DFT results

With r2SCAN, we obtain for TaNbO2N2 (C2/m, #12) a high-frequency dielectric constant of 7.27, a lowest optical phonon frequency ω_opt(Γ) of 68 cm-1 and a max. Gamma-point phonon frequency (incl. LO/TO splitting) of 1021 cm-1.
Calculations on Ba3AsP2 (P-62m) with r2SCAN yield a high-frequency dielectric constant of 7.14.
Calculations on CaLaGa3O7 (P21, #4) with r2SCAN yield a high-frequency dielectric constant of 3.45, a lowest optical phonon frequency ω_opt(Γ) of 29 cm-1 and a max. Gamma-point phonon frequency (incl. LO/TO splitting) of 790 cm-1.
Calculations on Ca3Ga3NbSi2O14 (P321, #150) with HSE06 yield a high-frequency dielectric constant of 3.19, a lowest optical phonon frequency ω_opt(Γ) of 52 cm-1 and a max. Gamma-point phonon frequency (incl. LO/TO splitting) of 1049 cm-1.